Computed values

At the r²SCAN level, Th3Ni8Ge8 [I4/mmm] shows a heat of formation of -0.57 eV atom⁻¹. According to r²SCAN, BaYHO2 [No. 74] has a heat of formation of -2.63 eV atom⁻¹. According to r²SCAN, CsNb16V9Cr12Si6Sb2 [No. 187] has a heat of formation of -0.24 eV atom⁻¹. According to r2SCAN+rVV10, GeNb2Te4 [No. 2] has a heat of formation of -0.55 eV atom⁻¹. At the r²SCAN level, Mg2InAlO5 [No. 63] shows a heat of formation of -2.70 eV atom⁻¹. At the r²SCAN level, KTh2(AsO4)3 [C2/c] shows a heat of formation of -2.45 eV atom⁻¹. According to r2SCAN+rVV10, GaAlTe2 [Cmc21] (no spin) has a heat of formation of -0.43 eV atom⁻¹. At the r²SCAN level, VMnCo2 [No. 225] shows a heat of formation of -0.21 eV atom⁻¹. At the r2SCAN+rVV10 level, Cd4TeSe3 [Pmm2] shows a heat of formation of -0.67 eV atom⁻¹. At the r²SCAN level, HfZrSiN4 [No. 74] shows a heat of formation of -1.37 eV atom⁻¹. According to r2SCAN+rVV10, Hf3Zr3O10Se2 [No. 7] has a heat of formation of -3.43 eV atom⁻¹. At the r2SCAN+rVV10 level, BeNiF6 [No. 61] shows a heat of formation of -2.30 eV atom⁻¹. According to r2SCAN+rVV10, TlPt2S3 [No. 164] has a heat of formation of -0.53 eV atom⁻¹. According to r²SCAN, LiThPtIn [No. 216] has a heat of formation of -0.81 eV atom⁻¹. At the GGA-PBEsol level, Hf9Si8N16 [No. 12] shows a heat of formation of -1.35 eV atom⁻¹. According to r2SCAN+rVV10, Ga2SiSe5 [No. 20] has a heat of formation of -0.56 eV atom⁻¹.